DFT results

crystal & space group & system & functional & ionization potential (IP) [eV] \\
\hline
GeSiO4 & Cmmm & (100) surface, 12.3 Å film & PBEsol & 8.08 \\